Calculated properties

compound	symmetry	system	functional	remark	result	lab value
Ta3C2 (11-20)	#166	6.2 Å film	PET-OMat-S (machine-learned potential)	-	surface formation energy 3.2 J m⁻²	-
CrSnO4	I-4m2	-	GGA-PBEsol	-	a-axis length 3.783 Å; unit-cell edge length c 10.15 Å	-
PNO	#9	O-site F (F_O), 1 in 12	r2SCAN+D3(BJ)	-	ΔE_sub 2.1 eV	-
Sn3CuO4	-	As substituting for O (next to 1 Cu) in a sheet, 12.5% As	r²SCAN	-	thickness d from the bottommost to the topmost atom 2.590 Å; mean shortest interatomic distance from the doping site 2.270 Å; ΔA_atom/A_atom 6.338 %	-
Hf2PdAu3	P4mm	(110) surface, 4.9 Å film	HISS	doubtful: it includes the strain energy of another functional's geometry	surface formation energy 1.5 J m⁻²	-
tellurium (110)	#221	8.9 Å film	HSE	-	calculated bandgap energy 0.0 eV	bulk Te (P3121): band gap = 0.32 eV (300 K, direct)
Fe3Pt4Ni2 (100)	#12	15.7 Å film	GGA-PBEsol	-	total magnetic moment per atom 1.3 μB per atom	-
Ca3Ni4Si4	#217	neutral Si-on-Ni antisite (Si_Ni), 33-atom cell	GGA-PBEsol	-	DOS within ~0.4 eV of EF 0.468 states/eV per atom	-
L12 MnNi3	-	Mn-site vanadium, 1 in 8	r²SCAN	doubtful	a-axis length 3.546 Å; average distance from the dopant site to its 12 nearest neighbors 2.483 Å; ΔV_atom/V_atom -0.165 %	-
MgLa3Y2 (110)	#123	10.3 Å film	GGA-PBEsol	-	surface formation energy 0.9 J m⁻²	-
RbKAuSb	#40	neutral vacancy on the K sublattice (V_K), 32-atom cell, from the pure elements	r²SCAN	-	ΔEf 1.5 eV	-
Ba3ZrTi2O9	#38	-	vdW-DF3-opt2	-	calculated width of the largest electronic gap close to EF 2.668 eV; calculated energy gap between occupied and unoccupied states 2.668 eV	-
Ga5N4P	#160	neutral Ga self-interstitial (Ga_i), 30-atom cell, from the pure elements	r2SCAN+D4+SOC	-	ΔEf 4.6 eV	-
tungsten dioxide (110)	#225	6.9 Å film	HSE	doubtful: it includes the strain energy of another functional's geometry	surface formation energy 0.6 J m⁻²	-
HfMo2	Fd-3m	neutral H interstitial, 24-atom cell	r²SCAN	-	DOS within ~0.4 eV of EF 0.498 states/eV per atom	-
RhPt4	-	slab model of the (110) surface, about 9 Å thick ({210} on the underlying cubic axes), with Pd for the outermost Pt	DFT-LDA	-	DOS within ~0.2 eV of EF 1.781 states/eV per atom	-